Computed values

| Compound | Space group | System | Method | Remark | Result |
|---|---|---|---|---|---|
| RuRh$_2$Pt | I4/mmm, No. 139 | - | HISS+SOC | - | average DOS within approximately ±0.2 eV of the Fermi level 0.759 states/eV per atom; mean Fermi velocity ⟨v$_F$⟩ 5.412 10⁵ m/s |
| Co$_2$Pt(100) surface | C2/m, No. 12 | t$_{film}$ = 7.7 Å | HSE06 hybrid DFT | - | average DOS within approximately ±0.2 eV of the Fermi level 0.295 states/eV per atom; spin polarization near E$_F$ -13.40 %; highest spin magnetic moment among all atomic sites 2.365 μ_B |
| Co$_3$PtPd$_2$ | - | (100)-oriented film, ~11 Å thick, indexed on the ordered crystal's axes | r2SCAN meta-GGA | - | average DOS within approximately ±0.2 eV of the Fermi level 0.877 states/eV per atom; spin polarization near E$_F$ -68.54 %; highest spin magnetic moment among all atomic sites 2.186 μ_B |
| Mg$_5$TiIr$_6$ | - | (001)-oriented film, ~13 Å thick ({110} of the parent cubic lattice), outermost Mg replaced by Zn | HSE06 hybrid DFT | - | average DOS within approximately ±0.2 eV of the Fermi level 0.283 states/eV per atom |
| Au3Ag2Sn2 | C2/m | (110) surface, 7.6 Å film | HSE06 hybrid DFT | doubtful: the cells may differ in a second way, such as a distortion that only some of them made, so their differences needn't come from the stated change | average DOS within approximately ±0.2 eV of the Fermi level 0.262 states/eV per atom |
| HfCoSi(010) surface | Pnma, No. 62 | t$_{film}$ = 9.5 Å | vdW-DF2 | - | average DOS within approximately ±0.2 eV of the Fermi level 0.829 states/eV per atom |
| PdAuAg(100) surface | C2, No. 5 | t$_{film}$ = 4.6 Å | BEEF-vdW | - | average DOS within approximately ±0.2 eV of the Fermi level 0.418 states/eV per atom |
| L21 ScCu$_2$Al | - | - | r2SCAN meta-GGA | - | average DOS within approximately ±0.2 eV of the Fermi level 0.365 states/eV per atom; mean Fermi velocity ⟨v$_F$⟩ 5.944 10⁵ m/s |
| Nb$_2$CoSi$_2$(100) surface | C2/m, No. 12 | t$_{film}$ = 8.4 Å | DFT (PBEsol) | - | average DOS within approximately ±0.2 eV of the Fermi level 0.680 states/eV per atom |
| NbPd(110) surface | P4/mmm, No. 123 | t$_{film}$ = 7.9 Å | TASK | - | average DOS within approximately ±0.2 eV of the Fermi level 0.957 states/eV per atom |
| PdCu | R-3m | - | DFT (PBEsol) | - | average DOS within approximately ±0.2 eV of the Fermi level 0.479 states/eV per atom; mean Fermi velocity ⟨v$_F$⟩ 6.292 10⁵ m/s |
| IrB | P-6m2 | (11-20) surface, 13.6 Å film | HSE06 hybrid DFT | - | average DOS within approximately ±0.2 eV of the Fermi level 0.297 states/eV per atom |
| Nb3CN2 | P21 | (010) surface, 15.6 Å film | DFT (PBEsol) | - | average DOS within approximately ±0.2 eV of the Fermi level 0.364 states/eV per atom |
| MgPd$_6$Ga$_8$(0001) surface | R-3, No. 148 | t$_{film}$ = 10.3 Å | r2SCAN+SOC | doubtful | average DOS within approximately ±0.2 eV of the Fermi level 0.294 states/eV per atom |
| CoPd2 | C2/m | (100) surface, 4.8 Å film | HSE06 hybrid DFT | - | average DOS within approximately ±0.2 eV of the Fermi level 0.365 states/eV per atom; spin polarization near E$_F$ -28.11 %; highest spin magnetic moment among all atomic sites 2.488 μ_B |
| Ti$_4$NiGe$_3$(101) surface | I4/mcm, No. 140 | t$_{film}$ = 11.0 Å | DFT (PBEsol) | - | average DOS within approximately ±0.2 eV of the Fermi level 1.055 states/eV per atom; highest spin magnetic moment among all atomic sites 0.000 μ_B |